Ba2CuAu (P63/mmc), -1.5% uniaxial strain along [1-100] / CHGNet 0.3.0 (machine-learned potential) / wavenumber of the lowest-lying optical phonon at the Brillouin zone centre (negative if imaginary) 11.12 cm-1
CuAu-ordered InGaP2, +1% uniaxial strain along [001] / GLLB-SC / calculated bandgap energy 1.7 eV; vs measured: unstrained Ga0.5In0.5P (alloy, F-43m): band gap = 1.85 eV (direct)
Te (P4_1) / rVV10 / wavenumber of the lowest-lying optical phonon at the Brillouin zone centre (negative if imaginary) 42.00 cm-1
Co2AsPO8 (P-1) / PET-OMAD-S+D3(BJ) (machine-learned potential) / mean atomic volume 10 Å³/atom
CdGeBr6 (R-3) / PBEsol / mean atomic volume 27 Å³/atom
Tl2Ga2AlN5 (R3m) / r2SCAN+SOC / calculated bandgap energy 0.0 eV
Hf3ZnAl2 (P4/mmm) / HSE06 / ΔE_f -0.3 eV per atom
Li6BiSb (Pmmn), 2 + 2 superlattice / PBEsol / density ρ 4.365 g cm⁻³ / average nearest-neighbor distance 2.819 angstrom / cell parameter a 4.648 angstrom / unit-cell parameter b 6.556 angstrom / c-axis length 9.297 angstrom / Sb–neighbour distance averaged over the 8 closest atoms 2.827 angstrom
LiCuHgPbTe4 (I-4) / PET-MAD-S 1.6 (machine-learned potential) / bulk modulus B_0 33 GPa
CuAt (F-43m) / PET-MAD-S 1.6 (machine-learned potential) / ΔE_f -0.1 eV per atom
Pt2CdZn (Pmmm) / PBEsol / Poisson's ratio from the Hill-averaged bulk and shear moduli 0.361 / longitudinal wave speed c_L in a polycrystal 4.081 km s⁻¹ / shear sound speed (polycrystalline) 1.905 km s⁻¹ / Debye characteristic temperature from elastic data 257.0 K
wurtzite AlN (P6_3mc), +2.25% shear strain between [0001] and [11-20] / B3LYP / calculated bandgap energy 6.2 eV; vs measured: unstrained AlN (2H, P63mc): band gap = 6.2 eV (direct)
Si2SnGe (Cc), +1% uniaxial strain along [001] / HSEsol / wavenumber of the lowest-lying optical phonon at the Brillouin zone centre (negative if imaginary) 79.47 cm-1
Ca2Pd3Ge (R-3m) / SCAN+rVV10 / D(E) averaged from about 0.2 eV below to about 0.2 eV above E_F 0.321 states/eV per atom
Sr2GaSn (Amm2) / SevenNet-l3i5 (machine-learned potential) / ΔE_f -0.6 eV per atom
ZrCoAl5 (P4/mmm) / HSE12s+SOC / D(E) averaged from about 0.2 eV below to about 0.2 eV above E_F 0.252 states/eV per atom
ScBiSb2Se2Te4 (Pm), +1.5% biaxial strain in the (010) plane, other dimensions held / r2SCAN+D3(BJ) / strain-induced change in total energy 2.585 meV/atom / average in-plane stress (σ_xx + σ_yy)/2 (tensile > 0) 0.842 GPa
Fr2CaCl4 (I4/mmm) / HSE06 / calculated bandgap energy 6.1 eV
cubic Mg2Si, +2.4% uniaxial strain along [001], other dimensions held / WC / wavenumber of the lowest-lying optical phonon at the Brillouin zone centre (negative if imaginary) 237.8 cm-1
Fe2Mn2Al (R-3m) / PBEsol / ΔE_f -0.1 eV per atom
Hf4ZnCu (P4/mmm) / vdW-DF-cx / D(E) averaged from about 0.2 eV below to about 0.2 eV above E_F 0.734 states/eV per atom
Sr2TlInBrCl5 (P1) / PBEsol / ΔE_f -1.8 eV per atom
Hf2PdCu3 (P4mm) / MS-B86bl (remark: doubtful: it includes the strain energy of another functional's geometry) / ΔE_f -0.4 eV per atom
ZrAu (P4/nmm) / N12 / ΔE_f -0.5 eV per atom